formula; system; functional; remark; ¹⁷O QCC (C_Q) [MHz]
amorphous InGaZnO₄ generated with a cooling rate of 3 K/ps; "O atom (bonded to 1 In, 2 Ga and 1 Zn; 2.84 Å from the defect) at an O vacancy holding one H (charge -1; as H on metal; the missing O was bonded to 2 In, 1 Ga and 1 Zn; nearest metals Zn at 1.7 Å, Ga at 1.7 Å, In at 2.0 Å, In at 2.3 Å and Zn at 3.2 Å)"; LAK on r²SCAN geometries; "such values missed their lab check; a learned potential made the glass; it may ionize in a larger cell; metals trap two of the electrons, and in HSE06 such forms are almost never as stable as charge +1; the sign means little, as η is near 1"; 1.87